Calculated properties

| formula | space group | system | experimental value | theory | remark | result |
|---|---|---|---|---|---|---|
| Ge3C | Cm | - | - | PET-MAD-S 1.6 (machine-learned potential) | - | lowest zone-centre optic mode frequency (negative when imaginary) 71.16 cm-1 |
| Ge3Si | P-4m2 | - | - | GGA-PBE | - | Debye temperature from elastic constants 390.0 K |
| TaNbV2N4 | Pm | +0.75% uniaxial strain along [100] | - | GGA-PBE | - | distance from V to its farthest first-shell neighbor 2.244 Å; mean transverse strain ε_trans -0.167 % |
| CoRh | Pm-3m | - | - | GGA-PBEsol | doubtful: it includes the strain energy of another functional's geometry | ΔE relative to P-6m2 154.1 meV per atom |
| SnHfS2Se2 | P3m1 | -4.5% equibiaxial strain in (0001) | - | PBE+D3(BJ) | doubtful: the gap is so narrow that the bands may be crossed or inverted | calculated band gap 0.07 eV |
| AgIn4 | C2/m | - | - | PET-OMat-S (machine-learned potential) | without LO-TO splitting | ω_max(Γ) 114 cm-1 |
| MoSiC2 | P3m1 | - | - | PET-MAD-S 1.6 (machine-learned potential) | - | G_VRH 84.26 GPa; Young's modulus E in the Hill approximation 223.5 GPa; C11 344.9 GPa; C12 125.1 GPa; C13 135.5 GPa; C33 471.8 GPa |
| WReSe4 | P-6m2 | at 1 GPa | - | PBE+D3(BJ) | - | magnetization M 0.00 Bohr magnetons per atom |
| ZnIrNiSi | F-43m | external pressure of 6 GPa | - | PET-OMat-S (machine-learned potential) | without LO-TO splitting | ω_max(Γ) 272 cm-1 |
| CdSiBi2 | P3m1 | - | - | PET-MAD-S 1.6 (machine-learned potential) | - | bulk elastic modulus 38 GPa |
| CdZn5S5Se | P3m1 | -1% biaxial strain in the (11-20) plane | - | PBE+D3 | - | volume 20.6 Å³ per atom |
| Ti2SnPb3O9 | P4mm | - | - | GGA-PBE | - | volume 14.5 Å³ per atom |
| NbZrSr2O6 | P4/mmm | - | - | GGA-PBE | - | C33 317.6 GPa; C44 62.66 GPa |
| MgTiO3 | P4mm | - | MgTiO3 (geikielite, R-3): band gap 3.7 eV | GW (G0W0 from LDA) | - | calculated band gap 4.84 eV |
| orthorhombic SnZnN2 | Pna21 | - | - | SevenNet-l3i5 (machine-learned potential) | - | ΔE relative to Ima2 -356.4 meV per atom |
| In3LiAs2Se2 | P-4m2 | - | - | GGA-PBEsol | - | calculated density 5.071 g/cm³; average nearest-neighbour interatomic distance 2.585 Å; a-axis length 4.255 Å; unit-cell edge length c 11.92 Å; average nearest-neighbor distance at the 4-coordinate Li site 2.525 Å |